We ran r²SCAN on Sc6In2O (Fm-3m, no. 225) and found that its elongation of the equilibrium shape is 1, its flatness of the equilibrium shape is 1, its share of the equilibrium shape on its main form of face is 74 %, its mean surface energy of the equilibrium shape is 1.143 J/m², its formation energy of a 5 nm particle is -0.853 eV per atom and its sphericity of the equilibrium shape is 0.92. We ran RPBE on the hexagonal zirconium monoxide(10-11) surface (P-62m, no. 189) and found that its adsorption energy of H by RPBE is -0.75 eV. We ran r²SCAN on CoGeTe (Pbca, no. 61) and found that its bulk modulus is 111 GPa. When the neutral N vacancy in ZrTiN2 (P4/mmm, no. 123) is calculated with r²SCAN, the change of the net moment by a vacancy is 0.00 μB.